LaAu2AgGa2 in P-3m1, #164 / r2SCAN+D3(BJ)+SOC / volume 20.1 Å³/atom